molybdenum(IV) bromide (MoBr₄) in C2/m, #12 by rev-vdW-DF2 (remark: open d shells are described poorly without a U) => volume 27.3 Å^3/atom
the reaction cyclo[CH(Si)CHCHCHCH]* → (Cp)* + Si* on Sc/Si-terminated ScSi(010) (axes c < a < b) by optB88-vdW//rev-vdW-DF2 (remark: the same calculation in rev-vdW-DF2 missed its lab check; the saddle has no imaginary mode on a rigid slab) => reaction barrier measured from the adsorbed reactant 0.22 eV
indium gallium zinc oxide (InGaZnO₄) in P2/m, #10, nearest-neighbor Ga_Zn–Oᵢ pair, Ga and Zn ordered in rows, charge 0, spin 1/2, about C1 symmetry, nucleus: Ga with 5 O at 1.81 to 2.18 Å, 1.81 Å from the atom with the most spin by DFT-HSE06 (remark: this charge is never the stable one; the isotropic part lacks core polarization) => smallest-magnitude principal value of the ⁶⁹Ga hyperfine tensor -69.0 MHz, gallium-69 hyperfine parameter along the principal axis of second-strongest coupling -71.1 MHz, ⁶⁹Ga principal hyperfine coupling constant (largest in magnitude) -73.3 MHz
isolated system of one neutral copper atom and one neutral zirconium atom, lowest electronic state found, positive if the Zr end is positive by scalar-relativistic r2SCAN => μ(R = 2 Å) 1.85 D, μ(R = 2.2 Å) 1.69 D
gas-phase EI fragmentation pathway BFBr₂ + e⁻ → BFBr + Br⁺ + 2e⁻ by ωB97M-V//ωB97X-D3(BJ) (remark: not checked against measurements) => thermodynamic threshold energy at 0 K 16.03 eV
gaseous Ru(CO)(PMe3), name: carbonyl(trimethylphosphine)ruthenium by ωB97M-V//ωB97X-D3(BJ) (remark: not checked against measurements; spin-contaminated) => VDE of the anion 0.73 eV
loss of one Cl atom from adsorbed SiCl₃I to the surface, forming SiCl₂I* and Cl*, on Si-terminated WSi₂(112) in the tetragonal phase by harmonic transition-state theory on rev-vdW-DF2 (remark: this method missed its lab check on barriers) => decadic logarithm of the forward rate coefficient in s⁻¹ at 200 °C 8.0, decadic logarithm of the forward rate coefficient in s⁻¹ at 300 °C 9.0, decadic logarithm of the forward rate coefficient in s⁻¹ at 400 °C 9.6, log₁₀(k_−1/s⁻¹), reverse step, per site with θ = 1 for each reacting adsorbate, T = 300 °C -5.0, log10 of the reactive sticking coefficient at 300 °C -3.6
bare Ru(0001), reaction C4H9S* + H2 → BuSH + H* at a full inhibitor layer of butanethiol (bound by BuSH → C4H9S* + ½ H2; 5.7 per nm²), 1.57 nm² cell, gas at 10 Pa by transition-state theory on rev-vdW-DF2//r2SCAN+rVV10 (remark: r2SCAN+rVV10 missed its lab check on layers' densities and losses) => Arrhenius activation energy of the gaseous product's desorption step, 250 °C 0.83 eV, log10 of the first-order rate constant for desorption of the gaseous product in s⁻¹ at 250 °C 11.0
amorphous ternary oxide containing indium and zinc in a mole ratio of 1 to 3, Zn atom (neighbours O at 1.94, 1.97, 1.98 and 2.11 Å; nearest metal Zn at 2.80 Å; 2.64 Å from the defect) at an O vacancy (charge +2; the missing O was bonded to 2 In and 2 Zn; nearest metals In at 2.1 Å, Zn at 2.6 Å, Zn at 2.6 Å, In at 2.7 Å and Zn at 3.2 Å) by r2SCAN ΔSCF (remark: not checked against measurements; a learned potential made the glass; includes a lasting rearrangement of the glass; without the cell's charged background, about 0.2 eV higher per unit of positive charge) => XPS chemical shift ΔEb of the Zn 2p level relative to its mean in the defect-free film 0.36 eV
a-Si₃N₄ with an areal density of 4.3 per nm² for NH₂ and 4.3 per nm² for NH, reaction benzaldehyde → C7H6O* (in which the surface's Si-N bond parts), 1.16 nm² cell, gas at 10 Pa by transition-state theory on ωB97M-V//r2SCAN+rVV10 (remark: r2SCAN+rVV10 missed its lab check on sticking probabilities; its edge-sharing tetrahedra may be unusually reactive; one patch of a glass that a learned potential made; the slab has a lower form) => activation energy for reaction out of the adsorbed state from the Arrhenius equation at 250 °C 1.21 eV, base-10 logarithm of the unimolecular rate constant from the adsorbed state in s⁻¹ at 250 °C -0.6, log10(k_rev/s⁻¹) at 250 °C -3.9, log10(r_fwd / s⁻¹) per site at 250 °C, reverse reaction neglected -6.4
OH-terminated amorphous Al₂O₃ (7.2 OH nm⁻²), reaction O-H* + WF6 → O-WF5* + HF at a full inhibitor layer of bis(dimethylamino)dimethylsilane (bound by SiMe2(NMe2)2 + H* → SiC4H12N* + C2H7N; 1.8 per nm²), less one molecule per cell,, 1.11 nm² cell, gas at 10 Pa by transition-state theory on rev-vdW-DF2//r2SCAN+rVV10 (remark: not checked against measurements; one patch of a glass that a learned potential made; other bonds change too; the slab has a lower form; with estimated vibrations) => log10 of the net rate per site in s⁻¹ at 250 °C, for this reaction in the absence of competing ones 0.3, log10 of the net rate per site in s⁻¹ at 400 °C, for this reaction in the absence of competing ones 0.1, log10 of the net rate per site in s⁻¹ at 550 °C, for this reaction in the absence of competing ones 0.0
6-atom Mg nucleus on a W(110) substrate, lowest form found, unreacted with the surface by DFT-PBEsol (remark: the same calculation in r2SCAN+rVV10 missed its lab check; a larger cell may hold a lower, longer shape) => average adatom–adatom binding energy per atom of the cluster, isolated-adatom reference (positive = attractive) 0.10 eV, detachment energy of one atom to an isolated adatom 0.19 eV, energy per metal atom referenced to the bulk phase of the metal -0.66 eV, cohesive energy per atom of the adsorbed cluster, including its bonding to the surface, vs. free atoms (positive = bound) 2.38 eV, fragmentation energy into adsorbed clusters of 4 and 2 atoms 0.33 eV, fragmentation energy into adsorbed clusters of 3 and 3 atoms 0.34 eV
cubic diindium trioxide, nearest-neighbor F_O–V_In pair, charge -1, spin 1/2, on the In site with 6 O at a mean 2.19 Å, about C1 symmetry, nucleus: O with 4 In at 2.17 to 2.26 Å, 2.66 Å from the atom with the most spin by DFT-HSE06 (remark: this charge is never the stable one) => site-projected net spin of p character (PAW sphere) 0.056 electrons
amorphous In-Ga-Zn oxide (In:Ga:Zn = 4:2:3), Zn atom (bonded to 4 O; 3.87 Å from the defect) at interstitial H (charge -1; as H on metal; nearest metals Zn at 1.7 Å, In at 2.0 Å, Ga at 2.5 Å, Zn at 3.0 Å and In at 3.1 Å) by DFT-r2SCAN (remark: not checked against measurements; a learned potential made the glass; usually not the lowest form at this charge; includes a lasting rearrangement of the glass; without the cell's charged background, about 0.2 eV higher per unit of positive charge; with the core hole its sign may differ) => Zn 1s XPS binding energy shift (initial-state approximation) referenced to the mean of all Zn sites in the defect-free film 0.02 eV, defect-induced initial-state shift in the Zn 1s binding energy of the same atom -0.06 eV
interstitial fluorine in amorphous indium gallium oxide (In:Ga = 1:5), charge -1, as a fluoride ion, with F bonded to Ga at 1.95 Å, In at 2.16 Å by DFT-r2SCAN (remark: a learned potential made the glass) => highest local vibrational mode frequency of the defect (harmonic, frozen host) 373 cm^-1, atoms-in-molecules (AIM) charge on that fluorine atom -0.78 e
interstitial O at the (112)[11̄0] symmetric tilt grain boundary in C11b MoSi₂, most stable site, one solute atom per 0.82 nm² by DFT-r2SCAN => solute-to-nearest-Si distance for the O solute 1.67 Å, solute-to-nearest-Mo distance for the O solute 2.11 Å, atoms-in-molecules (AIM) charge of the O solute atom -1.73 e, Voronoi cell volume of the O solute 11.5 Å³
WCl₃Br⁻ formation by electron attachment to gas-phase WCl₄Br with loss of a neutral chlorine atom by ωB97M-V//ωB97X-D3(BJ) (remark: not checked against measurements; far from the other functionals) => thermodynamic threshold energy at 0 K 0.28 eV
zinc blende Si₀.₅Ge₀.₅, nearest-neighbor C_Si–V_Si pair, an ordered alloy, charge -1, spin 1/2, about Cs symmetry, nucleus: Si with 4 Ge at 2.39 to 2.50 Å, 4.29 Å from the atom with the most spin, mean of 2 alike by DFT-HSE06 (remark: the ground state is unsure; may be spin-contaminated) => site spin magnetisation (Voronoi-cell integration) -0.026 electrons, atomic s spin population ρs (PAW sphere) -0.001 electrons, site-projected net spin of p character (PAW sphere) -0.006 electrons, d-projected spin magnetization within the atom's PAW sphere -0.001 electrons
amorphous ternary oxide containing gallium and zinc in a mole ratio of 1 to 1, Ga atom (bonded to 4 O at 1.81 to 1.88 Å), defect-free, quenched sample 2 by DFT-r2SCAN (remark: such values missed their lab check; a learned potential made the glass) => NQCC C_Q for Ga-71 14.5 MHz, EFG tensor asymmetry 0.64
one layer of pseudomorphic Zn on Cu(100) by r2SCAN+rVV10 (remark: the added element's arrangement is assumed) => work function Φ 4.53 eV
Ti2AlN in P63/mmc, Cu migration by the vacancy mechanism, on Al's site, paired with a vacancy of Al by DFT-r2SCAN => magnetic moment of Cu at the transition state 0.0 μB, saddle-point relaxation volume 0.9 Å³, minimum Cu-Ti distance at the transition state 2.79 Å, minimum Cu-Al distance at the transition state 2.81 Å
isolated system of one neutral sodium atom and one neutral vanadium atom, lowest electronic state found, relative to the separate atoms by scalar-relativistic r2SCAN (remark: not checked against measurements) => E_int at R = 0.45 Å 765.4 eV, E_int at R = 0.5 Å 553.5 eV, E_int at R = 0.6 Å 310.5 eV
tetragonal (P42/nmc) phase of HfO₂ with cation-site Ta on 6.25% of cation sites and anion-site N on 3.12% of anion sites, stress-free, one quasi-random Hf30Ta2O62N2 cell by r2SCAN+rVV10 (remark: not checked against measurements; the tetragonal cell is distorted, and is tetragonal only on average) => K_VRH 95 GPa, VRH shear modulus 43 GPa
Li₂In intermetallic in Cmcm, #63, r2SCAN structure, axes c < a < b by LAK + Boltzmann transport with a constant mean free path (remark: not checked against measurements) => transverse orbital magnetoresistance Δρ/ρ at Bλ = 100 T nm (averaged over three axes) 1.8 %, transverse orbital magnetoresistance Δρ/ρ at Bλ = 1000 T nm (averaged over three axes) 36 %, orbital contribution to the longitudinal magnetoresistance at Bλ = 100 T nm, averaged over x, y and z 0.46 %, orbital contribution to the longitudinal magnetoresistance at Bλ = 1000 T nm, averaged over x, y and z 11 %